Relaxed structures from a DFT study of the ligand transfer F* + SiHCl(CH3)2 → H* + SiFCl(CH3)2, which hands H to a top Al atom (originally bonded to 2 O and 2 F) on amorphous Al2O3 with 7.2 F per nm²

They can include metastable forms and reference structures, such as a clean host or a free molecule. Learned potentials proposed many of the starting structures, and made any amorphous part.

A slab (Al36C2ClF8H13O53Si), relaxed in r2SCAN+rVV10 with the first 52 atoms held:
114
Lattice="10.3634 0 0 -0.0736 10.699 0 0 0 27.5" pbc="T T F"
H 0.559 4.656 6
H 9.607 0.713 6.199
H 5.632 10.403 6.731
O 0.467 5.129 6.829
O 9.748 10.666 6.761
H 9.216 6.821 7.071
O 5.081 10.394 7.52
H 5.85 3.325 7.611
H 1.074 0.032 7.696
O 8.667 6.339 7.703
O 9.895 2.857 7.856
O 7.309 9.059 7.923
O 7.394 1.112 8.008
O 5.21 2.731 8.013
O 2.407 3.369 8.13
Al 9.449 4.684 8.081
Al 1.776 5.05 8.104
O 2.843 6.349 8.106
Al 8.641 10.293 8.097
O 1.708 0.529 8.281
Al 1.059 2.227 8.485
Al 5.694 1.061 8.626
O 7.882 4.029 8.639
O 9.609 8.793 8.656
Al 8.473 2.212 8.85
Al 5.698 9.097 8.78
Al 8.071 7.672 8.858
O 3.776 9.044 9.201
Al 3.864 3.176 9.336
O 0.419 4.942 9.326
O 9.387 0.712 9.424
Al 3.141 7.388 9.432
O 4.031 1.361 9.509
O 6.329 7.542 9.528
Al 2.936 10.63 9.5
O 5.972 10.427 9.972
Al 6.879 4.149 10.114
O 0.801 2.328 10.245
O 5.134 4.168 10.174
Al 10.305 8.272 10.16
O 1.593 7.613 10.329
O 9.011 7.104 10.36
O 7.605 2.534 10.503
O 2.728 4.054 10.619
Al 0.226 0.58 10.739
O 4.096 6.629 10.674
Al 0.954 4.024 10.781
O 1.936 10.629 10.955
O 7.274 5.504 11.122
Al 5.875 6.843 11.183
O 9.971 9.604 11.252
Al 4.009 4.947 11.604
Al 5.916 10.113 11.646
Al 8.882 5.893 11.701
O 10.038 4.495 11.911
Al 1.993 7.344 12.035
Al 8.093 1.857 12.079
O 9.8 1.283 12.241
O 6.336 8.448 12.198
O 2.377 5.751 12.424
O 6.965 0.572 12.542
O 5.287 5.87 12.574
O 4.441 10.57 12.568
O 0.329 7.511 12.706
Al 2.599 10.447 12.686
Al 10.047 9.192 12.939
O 2.821 8.554 13.042
O 2.346 1.531 13.225
O 8.034 3.175 13.235
O 3.718 3.946 13.17
O 8.711 5.892 13.53
Al 0.604 1.276 13.629
O 0.931 10.24 13.57
Al 9.61 4.157 13.767
Al 5.533 0.521 13.924
Al 7.032 8.541 13.898
O 8.761 8.629 13.916
Al 2.45 4.951 14.031
O 5.481 2.269 14.069
Al 3.65 2.443 14.08
Al 5.229 5.914 14.284
Al 10.17 6.791 14.296
O 0.699 5.217 14.389
O -0.01 2.615 14.544
Al 6.914 3.136 14.624
Al 2.891 7.918 14.714
O 3.537 6.262 14.796
O 6.51 7.111 14.762
O 6.514 10.052 14.781
F 3.987 0.745 14.94
O 6.229 4.696 15.057
F 1.187 7.718 15.162
F 9.449 0.23 15.31
F 2.734 3.46 15.257
Al 7.712 5.785 15.278
O 8.667 4.243 15.457
O 7.633 1.896 15.746
F 3.699 8.917 15.732
Al 7.813 0.126 15.847
F 9.159 6.805 15.778
Al 9.273 2.655 15.97
F 7.678 10.121 17.335
F 9.925 2.394 17.457
H 0.174 5.47 17.471
Cl 7.13 5.969 17.696
H 9.087 8.041 18.219
C 10.226 5.51 18.515
H 9.961 4.498 18.826
Si 8.839 6.701 18.779
H 0.722 5.833 19.11
C 8.231 6.769 20.525
H 7.367 7.428 20.614
H 7.956 5.778 20.89
H 9.021 7.161 21.171
